First-principles data

| formula | space group | case | functional | remark | theoretical band gap [eV] |
|---|---|---|---|---|---|
| AlBN2 | P-4m2, No. 115 | +1.5% shear strain between [100] and [001] | DFT (PBEsol) | - | 2.93 |
| Cu2Ag | Cmcm, No. 63 | on the lattice of Cu2In | HSE06 hybrid DFT | - | 0.00 |
| Ti3Ru | Immm, No. 71 | +2% biaxial strain in the (001) plane | HSE06 hybrid DFT | - | 0.00 |
| TiSe | P63/mmc | -1% uniaxial strain along [0001] | DFT-LDA | - | 0.00 |
| Au2MgSiTe4 | I-4 | - | TPSSh | - | 0.79 |
| NaHgBiS4 | I-4, No. 82 | - | r2SCAN+SOC | - | 1.04 |
| Hf3SiO8 | I-42m, No. 121 | - | HSE06 hybrid DFT | - | 6.30 |
| InAl4N2P3 | R3m, No. 160 | +1% biaxial strain in the (10-10) plane | r2SCAN meta-GGA | doubtful: the gap is so narrow that the bands may be crossed or inverted | 0.04 |
| In6As2SeS3 | C2 | - | DFT-LDA | - | 0.00 |
| BaZnSnSi2 | I-4m2, No. 119 | on the lattice of BaZnAlSi2 | HSE03 | - | 0.00 |
| As2OSeS | P1, No. 1 | -2.4% biaxial strain in the (010) plane, other dimensions held | HSE06+D3(BJ) | - | 1.11 |
| Sr2AuSb | P4/mmm | - | HSE06 hybrid DFT | - | 0.00 |
| Sc3GaO | Pmmm, No. 47 | - | HSE06 hybrid DFT | - | 0.00 |
| ordered Sn0.25Si0.25Ge0.5 | Pmm2, No. 25 | at 4.5 GPa | r2SCAN meta-GGA | - | 0.00 |
| Cu6Al2B | Fm-3m | - | HSEsol+SOC | - | 0.00 |
| TaVGa2 | Amm2, No. 38 | -0.8% biaxial strain in the (001) plane | WC | - | 0.00 |
| Li3Lu2ScPt3Ge3 | Imm2, No. 44 | - | r2SCAN meta-GGA | - | 0.74 |
| AgPdSn2 | P4/mmm, No. 123 | on the lattice of AgInSn2 | DFT-LDA | - | 0.00 |
| PdIrGe | P4/nmm | - | HSE12s+SOC | - | 0.00 |
| Y2NiAg | Amm2, No. 38 | +2.25% shear strain between [001] and [100] | HSE06 hybrid DFT | - | 0.00 |
| sodium hafnate (Na2HfO3) | C2/c, No. 15 | - | HSE06 hybrid DFT | - | 5.14 |
| CdMgSTe | Pmm2 | -0.75% biaxial strain in the (100) plane | HSE06 hybrid DFT | - | 1.87 |
| Ba3MoO6 | C2/m, No. 12 | -1% biaxial strain in the (010) plane | r2SCAN+D3(BJ) | - | 2.38 |
| ordered Mg0.5Zn0.5Se | P-4m2, No. 115 | +1.5% shear strain between [100] and [001] | HSE06 hybrid DFT | - | 2.88 |
| Mg2InNbO6 | R3 | on the lattice of Mg2LaNbO6 | r2SCAN meta-GGA | - | 3.72 |
| Hf2In2N | R-3m, No. 166 | - | HSE06 hybrid DFT | - | 0.00 |
| Sn2TiS3Se3 | P3m1, No. 156 | at 0.5 GPa | HSE06 hybrid DFT | - | 0.96 |
| Cs2BaCd2Se4 | C2/m | - | DD-RSH-CAM | - | 3.10 |
| NaScCuAgCl6 | R3 | - | AM05 | - | 2.05 |
| BaPdAgIn | R3m, No. 160 | - | DFT (PBEsol) | - | 0.00 |
| Pb2Fe2OS2F2 | I4/mmm, No. 139 | - | HSE06 hybrid DFT | doubtful | 1.61 |
| InAl7N5AsP2 | Pm, No. 6 | +2% uniaxial strain along [010] | HSE06 hybrid DFT | - | 0.65 |